Simulation summary

crystal	symmetry	system	functional	result
Li<sub>3</sub>N	P6/mmm	biaxially strained by -1.5% in the (10-10) plane	DFT (PBEsol)	lowest zone-center optical phonon frequency (negative if imaginary) -100.8 cm⁻¹; direction-averaged optical dielectric constant 5.968
In<sub>2</sub>PSb	R3m	-	DFT (PBE)	lowest zone-center optical phonon frequency (negative if imaginary) 43.86 cm⁻¹
In<sub>2</sub>SeS	-	free-standing 2D crystal, biaxial strain ε<sub>∥</sub> = -2%	DFT (PBE)	lowest zone-center optical phonon frequency (negative if imaginary) 39.77 cm⁻¹
InAlSbAs	R3m	-	PET-MAD-S 1.6+D3(BJ) (machine-learned potential)	lowest zone-center optical phonon frequency (negative if imaginary) 43.26 cm⁻¹
HfZrS2Se2	P-3m1	+1% biaxial strain in the (0001) plane	PBE+D3(BJ)	lowest zone-center optical phonon frequency (negative if imaginary) 26.35 cm⁻¹
ZnCd<sub>3</sub>Te<sub>4</sub>	P-43m	-	MACE-MPA-0 (machine-learned potential)	lowest zone-center optical phonon frequency (negative if imaginary) 32.65 cm⁻¹
Ag<sub>9</sub>InSnBi	Amm2	-	MACE-MPA-0 (machine-learned potential)	lowest zone-center optical phonon frequency (negative if imaginary) 33.47 cm⁻¹
Pt<sub>3</sub>PdFe<sub>3</sub>	R3	-	PET-OMat-S (machine-learned potential)	lowest zone-center optical phonon frequency (negative if imaginary) 86.22 cm⁻¹